(H3Si)3N adsorbed on pristine Cu(100) (intact molecule, surface coverage 0.99 nm^-2) was studied in rev-vdW-DF2 (remark: at best metastable, as a reacted form is lower in r2SCAN+rVV10), where its shortest adsorbate–surface Si–Cu distance equals 2.40 Å.